Calculated properties

crystal, space group, case, method, remark, surface energy γ [J m-2]
Ba2PbO4, Pbam, (001) surface, r2SCAN meta-GGA, -, 0.59
CsEuAsTe3(110) surface, "P21/c, no. 14", -, r²SCAN+rVV10, -, 0.31
Be2PbSiP4(001) surface, "I-4, no. 82", -, r2SCAN meta-GGA, -, 0.84
Pr2NdSi2(211) surface, "P4/mbm, no. 127", -, r2SCAN meta-GGA, -, 1.05
Tl2TeS3(210) surface, "Pnma, no. 62", -, r2SCAN meta-GGA, -, 0.14
Cu2CdSnTeS3(001) surface, "Cm, no. 8", -, r²SCAN+rVV10, -, 0.43
Cu9Au5(01-12) surface, "R-3m, no. 166", -, r2SCAN meta-GGA, -, 1.09
Sc3TeS(20-3) surface, "P21/m, no. 11", -, r2SCAN meta-GGA, -, 0.89
Be8Cd7ZnSn16P32(112) surface, "P-4, no. 81", -, r2SCAN meta-GGA, may be polar, 0.90
Mg8In(211) surface, "I4/mmm, no. 139", -, r2SCAN meta-GGA, -, 0.73
AgPSe, Pnma, (100) surface, r2SCAN meta-GGA, -, 0.22
RhGa5(211) surface, "I4/mcm, no. 140", -, r2SCAN meta-GGA, -, 0.95
Cd7ZnIn16Br32(010) surface, "C2/m, no. 12", -, r2SCAN meta-GGA, -, 0.12
HfTa4C5 (tetratantalum hafnium pentacarbide), "I4/m, no. 87", (001) facet, r2SCAN meta-GGA, -, 1.77
Pd5HgP(100) surface, "P4/mmm, no. 123", -, r2SCAN meta-GGA, -, 1.38
Hf3ZrN2, Pm, (110) surface, r2SCAN meta-GGA, -, 2.37